Computed values

## ordered WGe<sub>0.5</sub>Si<sub>1.5</sub> (Amm2), (0 1 0) slab, d<sub>slab</sub> = 6.9 Å
DFT-PBEsol results
mean nearest-neighbour distance: 2.532 Å
separation of the film's two opposite outermost atomic planes: 5.068 Å
shortest nearest-neighbor distance: 2.465 Å

## BaS<sub>2</sub> (barium disulfide) (Cmmm), (1 0 0) slab, d<sub>slab</sub> = 8.6 Å
DFT-PBE results
mean nearest-neighbour distance: 2.439 Å
separation of the film's two opposite outermost atomic planes: 6.324 Å
shortest nearest-neighbor distance: 2.142 Å

## Au<sub>3</sub>Li, (111)-oriented slab, ~9 Å thick, outermost Au replaced by Al
DFT-PBEsol results
mean nearest-neighbour distance: 2.679 Å
thickness between the outermost atoms: 7.200 Å
nearest-neighbour distance from a substitution site to the rest of the slab: 2.654 Å

## PdAuSn8 (C222), (010) surface, 17.4 Å film
DFT-PBEsol results
mean nearest-neighbour distance: 2.773 Å
separation of the film's two opposite outermost atomic planes: 14.28 Å
shortest nearest-neighbor distance: 2.727 Å